With hybrid DFT (HSE06), we obtain for model 2 of the a-SiO$_{2}$/a-InGaZnO$_{4}$ interface with a nearby O vacancy and added H (d$_{int}$ = 5.7 Å (in a-SiO$_{2}$, from interface #1)) (remark: one site in one model; this method missed its lab check) an isotropic 29Si hyperfine splitting constant of the atom bearing the most spin density, in the 0 charge state of -1162.3 MHz. With hybrid DFT (HSE06), we obtain for a Si dangling bond (backed by three Si, a model of the Pb1 centre) near the interface of SiO2 on Si(001) under 1.5% biaxial tension (1.1 Å deep in Si, measured from interface 1) (remark: one site in one model; this method missed its lab check) an isotropic 29Si hyperfine splitting constant of the atom bearing the most spin density, in the 0 charge state of -297.5 MHz. Calculations on an N vacancy near the interface of SiO$_{2}$ on Si$_{3}$N$_{4}$ (a-Si$_{3}$N$_{4}$ side, 5.0 Å from interface 2, site with 3 Si nearest neighbors) with hybrid DFT (HSE06) (remark: one site in one model; this method missed its lab check) yield an isotropic 29Si hyperfine splitting constant of the atom bearing the most spin density, in the 0 charge state of -587.9 MHz. With hybrid DFT (HSE06), we obtain for a C vacancy near the interface of SiO2 on 4H-SiC(11-20) (4H-SiC side of interface 1, depth 3.8 Å, site with 4 Si neighbors) (remark: one site in one model; this method missed its lab check) an isotropic 29Si hyperfine splitting constant of the atom bearing the most spin density, in the +1 charge state of -198.0 MHz.